Computed values

| Formula | Case | Functional | Remark | Result |
|---|---|---|---|---|
| Mo(110) with adsorbed CH3C(O)CC(CH3)O | - | rev-vdW-DF2 | - | shortest C–Mo bond length between adsorbate and surface 2.18 Å; shortest O–Mo bond length between adsorbate and surface 2.15 Å; longest intra-adsorbate C-C bond length 1.50 Å; internal C-O bond length of the adsorbate 1.40 Å |
| InGaZnO4 in the amorphous phase | O atom (of those within 4 Å) whose 1s level changes most at an O vacancy (charge 0) | HSE06 on r2SCAN geometries | such values missed their lab check; a learned potential made the glass; some sites may ionize in a larger cell; some sites include a lasting rearrangement of the glass | average absolute ¹⁷O quadrupole coupling constant C_Q for 64 sites 3.73 MHz; minimum magnitude of the ¹⁷O quadrupolar coupling constant C_Q over 64 sites 0.90 MHz; maximum magnitude of the ¹⁷O quadrupolar coupling constant C_Q over 64 sites 6.64 MHz; ¹⁷O C_Q magnitude std. dev. (1σ, 64 sites) 1.31 MHz; site-averaged magnitude of C_Q for ¹⁷O coordinated to 2 Ga and 1 Zn (3 sites) 5.46 MHz; site-averaged magnitude of C_Q for ¹⁷O coordinated to 1 Ga and 2 Zn (6 sites) 4.06 MHz |
| bare Cu(111) | ordered monolayer of the carboxylic acid C12H25NO2 (R-COOH → RCOO* + ½ H2, R = 11-aminoundecyl) | rev-vdW-DF2 | not checked against measurements; a small difference, which magnifies errors | differential reaction energy per molecule from 3.64 to 4.55 molecules/nm² (negative = favorable) -1.8 eV; differential reaction energy per molecule from 4.55 to 5.21 molecules/nm² (negative = favorable) -0.9 eV |
| Si(100)-(2×1), with one H on each dimer atom | reaction Si-H* + HfCl4 → Si-HfCl3* + HCl (ligand exchange on a hydrogen-ended surface), 1.18 nm² cell | transition-state theory on r2SCAN+rVV10 | not checked against measurements; the products lie above the transition state | log rate (base 10, s⁻¹ per free site) with the gas at 1 Torr as the initial state, at 100 °C -15.4; log rate (base 10, s⁻¹ per free site) with the gas at 1 Torr as the initial state, at 200 °C -11.8; log rate (base 10, s⁻¹ per free site) with the gas at 1 Torr as the initial state, at 300 °C -9.4; log rate (base 10, s⁻¹ per free site) with the gas at 1 Torr as the initial state, at 400 °C -7.7; log10 of the rate constant in s⁻¹ from the adsorbed state at 100 °C -9.2; log10 of the rate constant in s⁻¹ from the adsorbed state at 200 °C -4.5 |
| gas-phase reaction AsH2(tBu) → AsH + isobutane | - | transition-state theory on r2SCAN-D4//PBE0-D3(BJ) | not checked against measurements; the products need a change of spin | log10 of the high-pressure-limit rate constant in s⁻¹ at 200 °C -8.4; log10 of the high-pressure-limit rate constant in s⁻¹ at 300 °C -4.6; log10 of the high-pressure-limit rate constant in s⁻¹ at 400 °C -1.9 |
| Cl on S's site beside Cl on S's site across the layer in free-standing monolayer 2H-MoS2 | - | r2SCAN+rVV10 + spin-orbit coupling | such values missed their lab check | trap level Et − Ev (2+/1+) 0.08 eV; trap depth Ec − Et (2+/1+) 1.65 eV; Fermi-level position of the +2/+1 charge-state transition, with the vacuum level as zero -6.04 eV; trap level Et − Ev (1+/0) 0.97 eV; trap depth Ec − Et (1+/0) 0.76 eV; Fermi-level position of the +1/0 charge-state transition, with the vacuum level as zero -5.16 eV |
| O atom loss from gaseous CrO2Cl2 to form CrOCl2 | - | B2GP-PLYP-D3(BJ)//ωB97X-D3(BJ) | not checked against measurements; the double hybrid and the other functionals disagree; spin-contaminated | dissociation energy at 0 K 5.98 eV |
| OH-passivated 4H-SiC(0001) (one ligand per surface Si) with 1.0 Si–OH sites per nm² converted to Si–Cl | reaction OH(surface) + 1/2 Cl2(g) → Cl(surface) + 1/2 O2(g) + 1/2 H2(g), periodic surface cell, 0.98 nm² in area | rev-vdW-DF2//r2SCAN+rVV10 | r2SCAN+rVV10 missed its lab check on metals; on the hexagonally stacked one of this polytype's two terraces; the starting surface has a lower form | ΔEr averaged over coverage from 0 to this value 1.94 eV |
| the reaction cyclo[CH2CH2CH2CHCHCH]* → chd* + H* on Ir(111) | chd: 1,3-cyclohexadiene | RPBE//rev-vdW-DF2 | not checked against measurements | reaction energy with each species adsorbed separately -0.10 eV |
| isolated neutral C–Ba diatomic system | energies in the center-of-mass system, collision at zero impact parameter, lowest state found | scalar-relativistic LDA | not checked against measurements | distance of closest approach r0 at E = 1 eV 1.537 Å; distance of closest approach r0 at E = 3 eV 1.467 Å; distance of closest approach r0 at E = 10 eV 1.321 Å; distance of closest approach r0 at E = 30 eV 1.134 Å; distance of closest approach r0 at E = 100 eV 0.891 Å; distance of closest approach r0 at E = 300 eV 0.654 Å |
| polar orthorhombic ZrO2 (space group Pca2_1) with 6.25% of the cations replaced by Ta and 3.12% of the anions replaced by N | no applied stress, one SQS realization with cell contents Zr30Ta2O62N2 | PBEsol | not checked against measurements | a-axis length 5.252 Å; b 5.040 Å; cell parameter c 5.067 Å |
| reaction NbH(Cp)* → NbH* + (Cp)* on Si-terminated NbSi2(10-12) | - | r2SCAN+rVV10//rev-vdW-DF2 | the same calculation in rev-vdW-DF2 missed its lab check; no saddle, and the path may rise further | activation energy along the proposed path, from the adsorbed reactant 2.70 eV |
| fragmentation of an isolated TaO(NH2) molecule into TaO⁻ and NH2 upon electron attachment | - | CCSD(T)//ωB97X-D3(BJ) | not checked against measurements | Eth (thermochemical, 0 K) 3.18 eV |
| SiCl4 adsorbed on bare bixbyite-structured Y2O3(111) | adsorbed as the whole molecule, 0.52 per square nanometre | RPA+rSE@PBEsol//r2SCAN+rVV10 | not checked against measurements; at best metastable, as a reacted form is lower in r2SCAN+rVV10 | E_slab+ads − E_slab − E_ads,free -0.81 eV |
| H adatom on freestanding monolayer β-antimonene | - | r2SCAN+rVV10 + spin-orbit coupling | such values missed their lab check | trap level Et − Ev (1+/0) 0.04 eV; trap depth Ec − Et (1+/0) 1.20 eV; Fermi-level position of the +1/0 charge-state transition, with the vacuum level as zero -4.77 eV; trap level Et − Ev (0/1-) 0.90 eV; trap depth Ec − Et (0/1-) 0.33 eV; Fermi-level position of the 0/-1 charge-state transition, with the vacuum level as zero -3.90 eV |
| gaseous SCl | name: sulfur monochloride | ωB97X-D3(BJ) | - | zero-point energy 0.037 eV; harmonic wave number ν̃_harm 604 1/cm |